DFT results

SevenNet-0 (machine-learned potential) predicts that RhNiCu (space group P3m1, no. 156) has a formation energy of 0.05 eV per atom.

GGA-PBE gives In2GaAlO6 (space group Cm, no. 8) (-0.5% biaxial strain in the (100) plane) a volume of 12.1 Å³ per atom.

PET-OMAD-S (machine-learned potential) gives Ta5MoN6 (space group Pmm2) (remark: without LO-TO splitting) a highest zone-center phonon of 591 cm⁻¹.

LDA gives Pb4HgSe5 (space group I4/mmm, no. 139) a volume of 27.0 Å³ per atom.

MACE-MPA-0+D3(BJ) (machine-learned potential) predicts that Mg3CdZn2Te6 (space group P3m1, no. 156) has a lowest optical phonon at the zone centre (negative if imaginary) of 18.60 cm⁻¹.

GGA-PBEsol gives CdMnPI (space group Cm) (+2% biaxial strain in the (001) plane, other dimensions held) a density of states within about 0.4 eV of the Fermi level of 0.401 states/eV per atom, a largest spin moment on one atom of 3.273 μB, an energy relative to the unstrained cell of 2.836 meV/atom and a mean in-plane stress, positive in tension of 0.904 GPa.

LDA predicts that MgY4ScFe2 (space group R-3m, no. 166) has a density of states within about 0.2 eV of the Fermi level of 1.607 states/eV per atom, a spin polarisation near the Fermi level of -42.37 % and a largest spin moment on one atom of 1.683 μB.

HSEsol predicts that cubic scandium(III) fluoride has a calculated band gap of 8.59 eV.

MACE-MPA-0 (machine-learned potential) gives MnCo2Ni (space group P4/mmm) (remark: without LO-TO splitting) a highest zone-center phonon of 253 cm⁻¹.

GGA-PBEsol predicts that Ag3Cu3Sn2 (space group Pm, no. 6) has a volume of 16.1 Å³ per atom.

GGA-PBE predicts that InAlBN3 (space group P3m1, no. 156) (remark: doubtful: the gap is so narrow that the bands may be inverted) has a hole mass (harmonic mean over directions) of 0.516 m_e.

In experiments on PbS (Fm-3m), the formation enthalpy is -100.4 kJ/mol (298 K). LDA predicts that rock-salt lead sulphide has a formation energy of -0.62 eV per atom.